Calculated properties

Crystal	Symmetry	System	Functional	Remark	net spin moment [Bohr magnetons per atom]
tetragonal vanadium ruthenium silicide VRu3Si2	P4/mmm	(110) surface, 8.2 Å thick	hybrid DFT (HSE06)	-	0.1
hexagonal vanadium diselenide	P63/mmc	atomically thin sheet, 4 layers thick	DFT (r2SCAN)	-	0.3
orthorhombic MnAu2Sn6 intermetallic	Immm	-	hybrid DFT (HSE06)	-	0.4
TiAg2Al	P4/mmm	-	r²SCAN+rVV10	-	0.3
orthorhombic titanium manganese antimonide TiMnSb	Pnma	-	DFT (PBEsol)	-	0.7
CrAl intermetallic	-	(110)-oriented film, roughly 11 angstroms thick	DFT (LDA)	doubtful	0.2
tetragonal Pd5Ni intermetallic	P4/mmm	-	DFT (PBEsol)	-	0.4
tetragonal Hf4Co2CuRh intermetallic	P4/mmm	-	MS-PBEl	-	0.3
Hf2FeCu	Fm-3m	(110) surface, 4.5 Å film	hybrid DFT (HSE06)	-	0.0
Ni2AuCu	I-4m2	-	hybrid DFT (HSE06)	-	0.4
rhombohedral samarium thallium sulfide SmTlS2	R-3m	-	optB86b-vdW+U+SOC	-	1.2
MgLa2MnO6	R-3	(11-20) surface, 11.0 Å film	hybrid DFT (HSE06)	-	0.3
triclinic Fe3Pd2Ni2 intermetallic	P-1	-	DFT (r2SCAN)	-	1.6
monoclinic rubidium iron sulfide RbFeS2	C2/c	(001) surface, 9.5 Å thick	DFT (PBEsol)	-	0.5
orthorhombic Cu2Fe2Co2Sn3Ge	Pmm2	-	DFT (PBEsol)	-	0.2
tetragonal ZrTa2Fe3 intermetallic	P4/mmm	(110) surface, 8.6 Å thick	DFT (PBEsol)	-	0.1
FeIr2Ni8	C2/m	(001) surface, 10.9 Å film	DFT (r2SCAN)	-	1.0
monoclinic manganese tin selenide MnSnSe4	P2/m	atomically thin sheet, 2 layers thick	DFT (r2SCAN)	-	0.5
orthorhombic chromium sulfide chloride	Pmmn	atomically thin sheet, number of layers: 1	DFT (r2SCAN)	-	1.0
monoclinic barium gallium iron selenide Ba4GaFeSe2	Pm	-	hybrid DFT (HSE06)	-	0.3
cubic rubidium rhenium chloride Rb2ReCl6	Fm-3m	(111) surface, 23.0 Å thick	LDA (VWN)	not the ground state	0.3
silver cobalt nickel fluoride AgCo2NiF8	-	(010)-oriented film, about 10 Å thick, orientation given in the ordered crystal's axes, with hydrogen in place of the outermost fluorine	HISS	-	0.6
trigonal Cr2SbTe6	P-31m	(11-20) surface, 14.0 Å thick	hybrid DFT (HSE06)	not the ground state	0.5
rhombohedral actinium copper fluoride AcCuF6	R-3m	(11-20) surface, 10.7 Å thick	DFT (PBEsol)	-	0.2
hexagonal yttrium manganese aluminum germanide Y3MnAl3Ge2	P-62m	(10-10) surface, 17.9 Å thick	DFT (PBEsol)	not the ground state	0.2
LiNbO3-type LiUO3	-	(11-20) surface, 8.1 Å thick	DFT (r2SCAN)	-	0.2
scandium manganese arsenide Sc6MnAs2	-	(10-10)-oriented film, about 12 Å thick, orientation given in the ordered crystal's axes, with hafnium in place of the outermost scandium	hybrid DFT (HSE06)	-	0.2
cobalt zinc silicide Co2ZnSi	-	(110)-oriented film, about 11 Å thick, orientation given in the ordered crystal's axes, with iron in place of the outermost cobalt	HSEsol	-	0.7
tetragonal Ir4CoAl5 intermetallic	P4/mmm	(110) surface, 4.2 Å thick	HSE12s	-	0.1
cubic TiIrCo4 intermetallic	F-43m	-	DFT (PBEsol)	-	1.0
NaNdSe2	R-3m	-	DFT (r2SCAN)	doubtful: the cell isn't fully relaxed	0.8
RhPtPd4 intermetallic	-	(001)-oriented film, about 13 Å thick, orientation given in the ordered crystal's axes, with silver in place of the outermost palladium	HSE12s	-	0.6